{"formula": "AlIn3Ga4As6Sb2", "sg": "Pm", "xc": "r²SCAN", "density [g/cm3]": 5.277, "mean distance to the closest neighbouring atom [Å]": 2.534, "a-axis length [Å]": 7.291, "lattice parameter b [Å]": 4.210, "cell length c [Å]": 13.98, "conventional unit-cell parameter β [degrees]": 100.0}
{"formula": "Cu₂ScHfSi₂", "sg": "P2₁/m", "xc": "r²SCAN", "density [g/cm3]": 7.378, "mean distance to the closest neighbouring atom [Å]": 2.496, "a-axis length [Å]": 6.477, "lattice parameter b [Å]": 3.926, "cell length c [Å]": 7.200, "conventional unit-cell parameter β [degrees]": 90.47}
{"formula": "CuNi₂Ir₃", "sg": "P4mm", "xc": "PBEsol", "density [g/cm3]": 16.73, "mean distance to the closest neighbouring atom [Å]": 2.547, "a-axis length [Å]": 2.674, "cell length c [Å]": 10.52, "avg. NN distance at the Ir site (12 neighbors) [Å]": 2.633}
{"formula": "MnCo2Ge", "sg": "Fm-3m", "case": "-0.8% biaxial strain in the (001) plane", "xc": "r²SCAN", "density [g/cm3]": 8.931, "mean distance to the closest neighbouring atom [Å]": 2.456, "shortest Ge–neighbor distance in the first coordination shell [Å]": 2.456, "longest Ge bond length in the first coordination shell [Å]": 2.456, "lattice strain perpendicular to the (001) planes [%]": 0.880}
{"formula": "AlHgNb₄C₂", "sg": "P6̄m2", "xc": "r²SCAN", "density [g/cm3]": 8.505, "mean distance to the closest neighbouring atom [Å]": 2.369, "a-axis length [Å]": 3.163, "cell length c [Å]": 14.04, "avg. NN distance at the Hg site (12 neighbors) [Å]": 3.095}
{"formula": "AlGa₆Mg", "sg": "P4/mmm", "case": "at 10 GPa", "xc": "r²SCAN", "density [g/cm3]": 6.306, "mean distance to the closest neighbouring atom [Å]": 2.742}
{"formula": "Fe₃Co₅", "sg": "Pmmm", "xc": "PBEsol", "density [g/cm3]": 8.852, "mean distance to the closest neighbouring atom [Å]": 2.399, "a-axis length [Å]": 2.786, "lattice parameter b [Å]": 3.945, "cell length c [Å]": 7.888, "avg. NN distance at the Fe site (12 neighbors) [Å]": 2.536}
{"formula": "MnGe₂", "sg": "I4/mcm", "xc": "PBEsol", "density [g/cm3]": 7.861, "mean distance to the closest neighbouring atom [Å]": 2.509, "a-axis length [Å]": 5.855, "cell length c [Å]": 4.935, "avg. NN distance at the Mn site (10 neighbors) [Å]": 2.518}
{"formula": "MoV3O8", "sg": "P2/m", "xc": "PBEsol", "density [g/cm3]": 5.223, "mean distance to the closest neighbouring atom [Å]": 1.910, "a-axis length [Å]": 4.622, "lattice parameter b [Å]": 2.811, "cell length c [Å]": 9.222, "conventional unit-cell parameter β [degrees]": 90.58}
{"formula": "SnBa₂SeS₆", "sg": "Pmn2₁", "xc": "r²SCAN", "density [g/cm3]": 4.244, "mean distance to the closest neighbouring atom [Å]": 2.534, "a-axis length [Å]": 6.958, "lattice parameter b [Å]": 6.512, "cell length c [Å]": 11.48, "avg. NN distance at the Se site (6 neighbors) [Å]": 2.594}
{"formula": "W₂MgO₆", "sg": "P3̄1m", "xc": "r²SCAN", "density [g/cm3]": 8.076, "mean distance to the closest neighbouring atom [Å]": 1.994, "a-axis length [Å]": 4.984, "cell length c [Å]": 4.664, "avg. NN distance at the Mg site (6 neighbors) [Å]": 2.092}
{"formula": "MgCu4Sn-type Ni₄LaMg", "case": "(001) plane strained biaxially by -1.5%", "xc": "r²SCAN", "density [g/cm3]": 7.568, "mean distance to the closest neighbouring atom [Å]": 2.578, "shortest Mg–neighbor distance in the first coordination shell [Å]": 2.890, "longest Mg bond length in the first coordination shell [Å]": 3.050, "lattice strain perpendicular to the (001) planes [%]": 1.750}